With LDA, we obtain for Pd<sub>4</sub>NiIn<sub>5</sub>(110) (P4/mmm) (9.1 Å thick) a D(E) averaged from about 0.2 eV below to about 0.2 eV above E<sub>F</sub> of 0.403 states/eV per atom.

With r2SCAN, we obtain for As substituting for Se (next to 3 Ba, 1 Ca and 2 Sn) in Ba2CaSnSe4 (P2/m) (1 in 16) a unit-cell parameter a of 7.716 Å, a b-axis lattice constant of 4.474 Å, a lattice parameter c of 7.768 Å, an average distance from the dopant site to its 6 nearest neighbors of 3.107 Å and a per-atom volume change ΔV/V<sub>0</sub> of -0.256 %.

With PBEsol, we obtain for MoGe<sub>2</sub>O<sub>6</sub>(001) (C2/c) (10.6 Å thick) a valence band maximum below the vacuum level of 5.14 eV.

Calculations on a neutral N vacancy in K2SrNiN6O12 (Fm-3) (44-atom cell) with r2SCAN yield a mean radial displacement of the defect's first coordination shell (positive outward) of -0.553 Å and a maximum change in position of a host atom of 1.073 Å.

With PBEsol, we obtain for tetragonal SiS<sub>2</sub> (I-42d) a bulk modulus of 27 GPa.

Calculations on AuCu<sub>5</sub>(100) (Cmmm) (7.3 Å thick) with r2SCAN (remark: doubtful: the k-mesh, or the interpolation on it, may be too coarse) yield a work function Φ of 4.65 eV.

Calculations on the Ir<sub>S</sub> defect in InS (Pnnm) (1/16 substitution) with vdW-DF (remark: doubtful: it includes the strain energy of another functional's geometry) yield a substitution energy E<sub>sub</sub> of 3.65 eV.

With HSE06, we obtain for the P<sub>Te</sub> defect in RuSeTe (P2<sub>1</sub>/c) (1/8 substitution) a theoretical width of the largest electronic gap close to E<sub>F</sub> of 1.133 eV and a theoretical HOMO-LUMO gap of 0.000 eV.